According to r²SCAN, CaAg2S2 (P-3m1, #164) has a bulk elastic modulus of 66 GPa.
According to r²SCAN, MgB9N (R-3m, #166) has a bulk elastic modulus of 216 GPa.
At the r²SCAN level, HfCo2B2 (I4/mmm) shows a bulk elastic modulus of 262 GPa.
At the r²SCAN level, TiAl3-type TaGa3 shows a bulk elastic modulus of 144 GPa.
According to r2SCAN+rVV10, MnFe2B4 (Immm, #71) has a bulk elastic modulus of 238 GPa.
According to r²SCAN, DyP (Fm-3m) has a bulk elastic modulus of 92 GPa.
According to r²SCAN, beta-YF3 has a bulk elastic modulus of 123 GPa.
At the r²SCAN level, Hf4BN2 (Cmcm) shows a bulk elastic modulus of 219 GPa.
According to r²SCAN, Co21Ge2B6 (Fm-3m, #225) has a bulk elastic modulus of 235 GPa.
According to r2SCAN+U+rVV10, libethenite-type Co2(PO4)(OH) has a bulk elastic modulus of 99 GPa.
At the r2SCAN+U level, V2Si2O7 (P-1, #2) shows a bulk elastic modulus of 175 GPa.
According to r²SCAN, Ag2CdSiTeS3 (Cm, #8) has a bulk elastic modulus of 52 GPa.